DFT results

Task: estimate the LDA result for the Mg6MnGa2(10-10) surface (No. 189) (film thickness 13.9 Å) (remark: not the ground state; doubtful).
Answer: spin polarisation near the Fermi level -41.16 %

Task: estimate the r²SCAN result for the inverse Heusler Mn2CoGe(110) surface (film thickness 8.0 Å) (remark: doubtful: the run may have ended in a false, metastable or unconverged electronic or spin state).
Answer: spin polarisation near the Fermi level -28.19 %

Q: What does HISS give for the point defect Au_{Pt} in Pt2Ni3Cu5 (No. 187) (x_Au = 25%) (remark: doubtful)?
A: The spin polarisation near the Fermi level is 11.10 %.

Q: What does HSE06 give for the point defect Mn_{V} in B2 VRu (No. 221) (x_Mn = 25%)?
A: The spin polarisation near the Fermi level is 70.64 %, the net spin moment of the cell is 6.248 μB and the largest spin moment on one atom is 4.029 μB.